## Ta3W5 (space group Im-3m)
PET-MAD-S 1.6 (machine-learned potential) results
remark: without LO-TO splitting
highest Γ-point phonon frequency: 181 cm⁻¹

## LiAgPb₂Cl₆ (space group R3)
r2SCAN results
min. optical phonon freq. at Γ (imag. as negative): 43.14 cm⁻¹
⟨ε_∞⟩: 3.795
n_∞ (orientational average): 1.948
optical anisotropy Δn (n_e − n_o): -0.035

## ordered In₀.₅Ga₀.₂₅Al₀.₂₅Sb₀.₅P₀.₅ (space group P1)
PBEsol results
ΔH_f: -0.2 eV per atom

## ZnHgS2 (space group P3m1)
LDA results
calculated smallest direct gap: 0.164 eV